Simulation summary

Calculations on an O atom (bonded to 3 In and 1 Zn; 2.91 Å from the defect) at an O vacancy holding one H (charge +1; as H on metal; the missing O was bonded to 2 In and 1 Zn; nearest metals In at 2.1 Å, In at 2.1 Å, Zn at 2.7 Å, Zn at 3.6 Å and Zn at 3.6 Å) in amorphous InGaZnO4 of low density (5.53 g/cm³) with r²SCAN (remark: such values missed their lab check; a learned potential made the glass) yield an oxygen-17 quadrupolar coupling C_Q of -1.67 MHz and a quadrupolar asymmetry parameter ηQ of 0.21.